Simulation summary

According to LDA, a parallel bilayer of boron phosphide sliding from Ab Bc to Ab Ca stacking (anion positions in capital letters, lowest atomic plane first) (remark: not checked against measurements) has a 2D elastic constant C11 of one layer of 151.4 N/m and a 2D elastic constant C12 of one layer of 43.9 N/m.